{"formula": "ordered AlP0.75As0.25", "sg": "P-4m2", "xc": "SevenNet-l3i5 (machine-learned potential)", "shear modulus (VRH average) [GPa]": 39.09, "Hill-averaged Young's modulus [GPa]": 101.3, "elastic constant C11 [GPa]": 144.8, "elastic constant C12 [GPa]": 36.80, "elastic constant C13 [GPa]": 66.43, "elastic constant C33 [GPa]": 116.9}